First-principles data

## Ba2ScPd3As4 (#115)
r²SCAN results
unscreened Drude ħω_p: 2.88 eV
lowest bare plasma energy over all polarisations: 1.06 eV
lowest plasmon energy: 12.37 eV
solar absorptivity of the opaque material: 55 %
light transmittance τ_v of a 10 nm layer: 43 %
bandwidth of hyperbolic dispersion: 0.00 eV